compound	space group	case	method	remark	result
Sc5In2GaN8	Cm, monoclinic	[100] axis strained uniaxially by +1.5%	PBEsol	-	direction-averaged hole mass mh (harmonic mean) 0.724 mₑ; ΔE vs. the undeformed cell 2.705 meV per atom; stress along the uniaxial loading direction (positive for tension) 5.298 GPa
Ge2SiN4	Cc, monoclinic	(010) biaxial strain, ε = -4.5%	optB86b-vdW	doubtful	direction-averaged hole mass mh (harmonic mean) 1.157 mₑ
CsPbBr2I	Amm2	+3% uniaxial strain along [100]	PBE	-	direction-averaged hole mass mh (harmonic mean) 0.188 mₑ
LaY5Al2O12	Cm, monoclinic	sheared by +3.38% between the [001] and [010] axes	LDA	doubtful	direction-averaged hole mass mh (harmonic mean) 1.910 mₑ